Computed values

* Y2TeS in R3m: OFR2 (remark: doubtful: the average over energy may be far from the value at the Fermi level itself, and can even change the other way) D(E) averaged from about 0.4 eV below to about 0.4 eV above EF 0.321 states/eV per atom
* Sc4Ru3Pd in P4/mmm, neutral Pd vacancy (V(Pd)), 32-atom cell: LDA D(E) averaged from about 0.4 eV below to about 0.4 eV above EF 0.645 states/eV per atom
* MgTa3Fe8 in P3m1: r²SCAN D(E) averaged from about 0.4 eV below to about 0.4 eV above EF 0.715 states/eV per atom, spin polarisation of the electronic states near the Fermi level 4.15 %, maximum local spin moment 2.212 Bohr magnetons
* rock salt CoO: PBEsol D(E) averaged from about 0.4 eV below to about 0.4 eV above EF 1.528 states/eV per atom, elastic stiffness coefficient c44 -39.85 GPa, maximum local spin moment 2.367 Bohr magnetons; vs expt.: C44 80 GPa (NaCl structure, single crystal), ordered moment 3.8 μB (NaCl type, for Co, extrapolated to 0 K)